First-principles data

Calculations on Fe2RhAu (Pmmm) with hybrid DFT (HSE06) yield a computed energy band gap of 0.0 eV.
With DFT (r2SCAN), we obtain for Ba2EuB6O12 (R-3) a volume per atom of 13 Å³ per atom.
With DFT (r2SCAN), we obtain for intermetallic Sr2Zn3In6 (P-62m, no. 189) an unscreened Drude plasma frequency ħω_p of 3.36 eV, a lowest unscreened intraband plasma energy over electric-field directions of 2.80 eV, a lowest volume plasmon energy Ep of 11.05 eV, a localised surface plasmon Q factor (−ε1/ε2) for 633 nm light of 0.02, an absorptance averaged over the solar spectrum in the opaque limit of 38 % and a visible light transmission (VLT) through a 10 nm film of 13 %.
With r²SCAN+U, we obtain for magnesium nickel manganese oxide (Mg30NiMnO32) (P4/mmm, no. 123) a hole effective mass in the ab plane of 23 mₑ and an effective mass of holes in the c direction of 2.8 mₑ.
With DFT (r2SCAN), we obtain for intermetallic Sr3Ga2Al3 (P6_3/mmc, no. 194) a plasma energy of 3.04 eV, a vF,rms of 4.95 ×10⁵ m/s, a ρλ of 27.2 ×10⁻¹⁶ Ω m², an ωp,min of 2.60 eV, a Drude plasma energy (maximum over directions) of 3.24 eV and a ρλ product along the best axis of 24.8 ×10⁻¹⁶ Ω m².
With DFT (r2SCAN), we obtain for CuAu-type NiPt a minimum nickel–platinum bond distance d_min of 2.62 Å.
Calculations on silver vanadium telluride (AgV4Te8) (F-43m, no. 216) with r²SCAN+SOC yield a μ_orb of Ag (spins ∥ a) of -0.007 μB and a μ_orb of V (spins ∥ a) of -0.006 μB.
With DFT (r2SCAN), we obtain for YCuZnSi2 (I-4m2) a ρλ along the worst axis of 22.8 ×10⁻¹⁶ Ω m².
With DFT (r2SCAN), we obtain for rubidium chlorochromate (RbCrO3Cl) (P2_1/c, no. 14) a ⟨V_Bader⟩(Rb) of 25.9 Å^3, a ⟨V_Bader⟩(Cr) of 7.8 Å^3, a ⟨V_Bader⟩(Cl) of 34.3 Å^3 and a ⟨V_Bader⟩(O) of 18.1 Å^3.
Calculations on sodium thallium ruthenium fluoride (NaTlRuF6) (P312, no. 149) with DFT (r2SCAN) yield a Vzz at the Ru nucleus of 25.1 ×10²¹ V/m², a ηQ(Ru) of 0.08, a Ru NQCC (absolute value) of 279 MHz, a max. NQR freq. (Ru) of 83.7 MHz, a Vzz at the F nucleus of 13.7 ×10²¹ V/m² and a ηQ(F) of 0.33.
With r²SCAN+U, we obtain for Mn2AsPO7 (Cm) an electron effective mass along a direction 17° from [100] of 0.45 mₑ, a conduction-band effective mass at 17° from the normal to the (001) plane of 0.50 mₑ and an electron effective mass along the b axis of 0.52 mₑ.
With r²SCAN+rVV10, we obtain for (H3O)C2O2Cl3·5H2O (P-1) a conduction-band effective mass of 43.00 mₑ.